Computed values

optPBE-vdW predicts that a V_Br[0] center (site 1 of 2) in NbFrOBr4 [C2, #5] (supercell of 35 atoms) has a total spin moment per cell of 1 μB and a maximum atom-resolved spin moment of 0.490 μB.
DFT-r2SCAN predicts that a neutral Sc vacancy in Sc3Zr3FeBi2 [P-62m] (27-atom cell, from the pure elements) has a ΔE_f of 1.7 eV.
AM05 predicts that a V_Ti[0] center in TaTiC2 [P4/mmm, #123] (32-atom cell, chemical potentials of the pure elements) (remark: doubtful: it includes the strain energy of another functional's geometry) has a ΔE_f of 6.8 eV.
rVV10 predicts that a 2D sheet of Ni2Se3S [C2/m, #12] (2-layer) has a cleavage energy of 0.7 J m-2.
AM05 gives TiSiO4 [I41md, #109] (remark: doubtful: it includes the strain energy of another functional's geometry) a mixing energy relative to TiO2 and SiO2 in the P42/mnm structure of 75.95 meV per atom.
DFT-r2SCAN predicts that F substituting for Cl in Cu2Te2O5Cl2 [P-4] (1 in 8) (remark: not the ground state) has a total spin moment per cell of 8 μB and a maximum atom-resolved spin moment of 0.706 μB.
DFT-r2SCAN gives CoSnMgF6 (11-20) [P312, #149] (5.3 Å slab) a CBM depth below vacuum of 3.8 eV.
SevenNet-0 (machine-learned potential) predicts that a 2D sheet of Ta2Te3 [C2/m, #12] (1-layer slab) (remark: doubtful: it includes the strain energy of another functional's geometry) has a formation energy from the elements of -0.4 eV/atom.